crystal & space group & system & method & remark & result \\
\hline
HfCrP & - & (001) film, t ≈ 8 Å, outermost Hf atoms replaced with Nb & mBEEF & doubtful & near-Fermi-level density of states (DOS, window half-width ≈ 0.2 eV) 0.674 states/eV per atom; spin polarisation in the vicinity of the Fermi level -20.17 %; largest local spin magnetic moment μ_spin 2.887 μB \\
CaIrP & P213 & (001) surface, film thickness 9.2 Å & DFT-PBEsol & - & near-Fermi-level density of states (DOS, window half-width ≈ 0.2 eV) 0.572 states/eV per atom \\
CoGe2 (cobalt digermanide) & I4/mcm & - & HSEsol & - & near-Fermi-level density of states (DOS, window half-width ≈ 0.2 eV) 0.288 states/eV per atom \\
Ti2Ta & - & (10-11) film, roughly 9 angstroms thick & SOGGA & - & near-Fermi-level density of states (DOS, window half-width ≈ 0.2 eV) 1.851 states/eV per atom \\
Mg3Sc4Rh & P4/mmm & (110) surface, film thickness 9.2 Å & DFT (r2SCAN) & doubtful & near-Fermi-level density of states (DOS, window half-width ≈ 0.2 eV) 0.908 states/eV per atom; spin polarisation in the vicinity of the Fermi level 23.51 %; largest local spin magnetic moment μ_spin 0.499 μB \\
Ti3InS6 & R-3 & - & r²SCAN+D3(BJ)-ATM & - & near-Fermi-level density of states (DOS, window half-width ≈ 0.2 eV) 0.416 states/eV per atom \\
TiRuPtAl & P4mm & (110) surface, film thickness 11.1 Å & hybrid DFT (HSE06) & - & near-Fermi-level density of states (DOS, window half-width ≈ 0.2 eV) 0.300 states/eV per atom \\
Pt2SnBi & P-6m2 & - & DFT (r2SCAN) & - & near-Fermi-level density of states (DOS, window half-width ≈ 0.2 eV) 0.374 states/eV per atom; average Fermi velocity 9.007 10⁵ m/s \\
V4WIr5 & P4/mmm & (101) surface, film thickness 10.8 Å & hybrid DFT (HSE06) & doubtful: the cells may differ in a second way, such as a distortion that only some of them made, so their differences needn't come from the stated change & near-Fermi-level density of states (DOS, window half-width ≈ 0.2 eV) 0.563 states/eV per atom \\
Zr2TaGe2 & P4/mbm & - & MS-PBEl & - & near-Fermi-level density of states (DOS, window half-width ≈ 0.2 eV) 0.421 states/eV per atom \\
WCo2Pt & I-4m2 & (100) surface, film thickness 3.7 Å & PBEsol+SOC & - & near-Fermi-level density of states (DOS, window half-width ≈ 0.2 eV) 1.579 states/eV per atom; largest single-atom μ_orb (magnitude) 0.115 μB \\
ScIrAl2 & - & (001) film, about 14 Å thick (on the ordered crystal's own axes), with Tl for the outermost Al & DFT (r2SCAN) & - & near-Fermi-level density of states (DOS, window half-width ≈ 0.2 eV) 0.593 states/eV per atom \\